Formula, Space group, System, Method, Remark, Result
AlCaZn, C2/m, -, GGA-PBEsol, without LO-TO splitting, highest-frequency Γ mode without LO–TO splitting 287 cm-1
CuGa5Te8, P-42m, -, LDA, -, calculated band gap E_g 0.2 eV
CsTlCu2Br2Cl2, C2, -, r²SCAN, doubtful, effective mass of electrons 3.36 mₑ
InMgZn6, P-6m2, constrained to the MgCu6In lattice, r²SCAN, -, average DOS within approximately ±0.2 eV of the Fermi level 0.263 states/eV per atom
Ba2CaZn3O3S3, R3, -3% biaxial strain in the (0001) plane, r²SCAN, -, strain perpendicular to the (0001) plane 2.795 %
Ba2Br6KTl, R3, -, r2SCAN+rVV10, -, effective mass of electrons 1.39 mₑ
N4TaTiV2, Pmm2, -, GGA-PBEsol, -, average DOS within approximately ±0.2 eV of the Fermi level 0.548 states/eV per atom; shear modulus (VRH average) 226.5 GPa; VRH Young's modulus 553.0 GPa; Poisson's ratio (Hill) 0.221; aggregate compressional wave velocity V_P 8.540 km s⁻¹; transverse sound velocity v_t of the polycrystalline aggregate 5.113 km s⁻¹
Rh2Al3, P-3m1, on the lattice of Pt2Al3, GGA-PBEsol, -, calculated band gap E_g 0.0 eV
Se3Sn2TeZn2, C2, -, GGA-PBEsol, -, mean distance d_avg of the 4 nearest atoms from the Sn site 2.898 Å
AgCdY2, P4/mmm, -, r²SCAN, -, average volume per atom 25 Å^3/atom
HgMg3Pb2S6, P3m1, constrained to the Mg3Cd2HgS6 lattice, GGA-PBEsol, -, lowest zone-center optical phonon frequency (negative if imaginary) -38.53 cm-1
Ge3Hg4Si, Pmm2, -, SOGGA, -, average volume per atom 26 Å^3/atom
AuBO2, I-42d, -, MACE-MPA-0 (machine-learned potential), -, lowest zone-center optical phonon frequency (negative if imaginary) 61.07 cm-1
Cu2In, C2/c, -, MS0, -, average volume per atom 14 Å^3/atom
PtV4Zn, P4/mmm, -, HSE, -, lowest zone-center optical phonon frequency (negative if imaginary) 55.47 cm-1
P2Sn2TiZr, P4mm, -, HSE, -, lowest zone-center optical phonon frequency (negative if imaginary) -68.74 cm-1
C3Si2Sn, Imm2, -, GGA-PBEsol, -, ω_max(Γ) of the simulation cell 825.9 cm-1; enthalpy of mixing ΔH_mix from the F-43m end members SiC and SnC 46.94 meV/atom
NiTi2W, P4/mmm, -, GGA-PBEsol, without LO-TO splitting, highest-frequency Γ mode without LO–TO splitting 306 cm-1
Sr4PdPt3As4, C2, -, MACE-MPA-0 (machine-learned potential), -, formation energy per atom -1.0 eV/atom
LaPb2PdSi, I4mm, -, TM, -, average volume per atom 24 Å^3/atom
Ga3InSe2Y4, Pm, -, GGA-PBEsol, -, average DOS within approximately ±0.4 eV of the Fermi level 0.245 states/eV per atom; shear modulus (VRH average) 48.72 GPa; VRH Young's modulus 120.5 GPa; ω_max(Γ) of the simulation cell 261.6 cm-1; enthalpy of mixing ΔH_mix from the R-3m end members Y2Ga2Se and Y2In2Se 12.59 meV/atom; Poisson's ratio (Hill) 0.237
C2GaSeTi4, P-6m2, -, GGA-PBEsol, -, stiffness matrix element C33 297.5 GPa; stiffness matrix element C44 128.9 GPa; Poisson's ratio (Hill) 0.190; aggregate compressional wave velocity V_P 7.538 km s⁻¹; transverse sound velocity v_t of the polycrystalline aggregate 4.662 km s⁻¹; θ_D from elastic constants 647.5 K
Br6CsI, R-3m, -, r2SCAN+D3(BJ)-ATM, without LO-TO splitting, highest-frequency Γ mode without LO–TO splitting 190 cm-1
B2GaP3, P3m1, -, vdW-DF3-opt2, -, stiffness matrix element C44 85.84 GPa; Poisson's ratio (Hill) 0.184; H_V (empirical estimate) 14.75 GPa; aggregate compressional wave velocity V_P 8.435 km s⁻¹; transverse sound velocity v_t of the polycrystalline aggregate 5.249 km s⁻¹; θ_D from elastic constants 708.1 K
CuRuZnZr, Pmmm, -, HSE, -, lowest zone-center optical phonon frequency (negative if imaginary) 117.4 cm-1
AlLiS2, P-4m2, -, GGA-PBEsol, -, ε_s 7
CsF6I, R-3, (10-10) in-plane biaxial strain of +2%, r²SCAN, -, average volume per atom 20 Å^3/atom
Al2GaB6, R-3m, -, LDA, -, average DOS within approximately ±0.2 eV of the Fermi level 0.124 states/eV per atom
OTi6, P-31m, (11-20) in-plane biaxial strain of +2%, r²SCAN, -, average DOS within approximately ±0.2 eV of the Fermi level 0.767 states/eV per atom; energy relative to the unstrained structure 9.182 meV/atom; mean in-plane stress σ_∥ (positive = tensile) 4.524 GPa
Ba2S3Se5Sr2Ti2, P1, -, MACE-MPA-0 (machine-learned potential), -, transverse sound velocity v_t of the polycrystalline aggregate 1.786 km s⁻¹; θ_D from elastic constants 189.3 K
AgGaSrZn, R3m, -, HISS, -, average DOS within approximately ±0.2 eV of the Fermi level 0.399 states/eV per atom; mean Fermi velocity ⟨v_F⟩ 6.764 10⁵ m/s
AlGaW4, Cmmm, -, RPA@r2SCAN, -, enthalpy of mixing ΔH_mix from the I4/mmm end members W2Al and W2Ga 3.212 meV/atom